DFT results

With HSE06 hybrid DFT, we obtain for the (001) surface of La3BiO7 in Cmcm (ending in half a plane of LaBi over 2 O, from the bulk band edges) an E_vac − E_VBM of 5.98 eV.

Calculations on the (01-12) surface of rhombohedral MgHfO3 (magnesium hafnate) in R-3 (terminated by 2 O, with MgHf beneath, from the bulk band edges) with r2SCAN meta-GGA yield an E_vac − E_VBM of 6.44 eV.

Calculations on the monoclinic RuSbTe (001) surface in P21 (Te-terminated, with Sb beneath, from the bulk band edges) with r2SCAN meta-GGA yield an E_vac − E_VBM of 4.77 eV.

Calculations on the (0001) surface of hexagonal BaGa2O4 (barium gallate) in P6322 (BaO-terminated, with Ga beneath, from the bulk band edges) with HSE06 hybrid DFT yield an E_vac − E_VBM of 6.34 eV.